First-principles data

TASK on r²SCAN geometries run on R3m InGaZnO4 with W substituted for 6.25% of the Zn atoms (7.7×10²⁰ cm⁻³), Ga/Zn layer-ordered crystal, charge-neutral dopants repeated periodically, cell at the pristine-host r2SCAN lattice, dopant site 3m, spin-orbit omitted (remark: not checked against measurements) finished: atom-projected weight of W at the conduction band edge E_C = 0.5 %, energy of the minority-spin conduction band edge relative to the majority-spin edge = 0.040 eV